N2 Nb1 Zr1 in P-3m1, No. 164, neutral nitrogen vacancy defect (next to 6 Zr), periodic cell with 32 atoms by DFT (PBE) → electronic density of states near the Fermi level (within about 0.4 eV) 0.348 states/eV per atom
N5 Nb3 P1 Ta3 in C2, No. 5 by DFT (PBE) → electronic density of states near the Fermi level (within about 0.4 eV) 0.104 states/eV per atom, enthalpy of mixing ΔH_mix from the C2 end members TaNbP2 and TaNbN2 167.5 meV atom⁻¹
Al4Zr2C5 in R-3m, neutral C vacancy (next to 3 Al and 3 Zr), 33-atom cell by DFT (PBEsol) → electronic density of states near the Fermi level (within about 0.4 eV) 0.161 states/eV per atom
S5 Se3 Ta2 W2 in Cm, No. 8, neutral selenium vacancy defect (site 3 of 3), periodic cell with 24 atoms by PBE+D3(BJ) → electronic density of states near the Fermi level (within about 0.4 eV) 0.386 states/eV per atom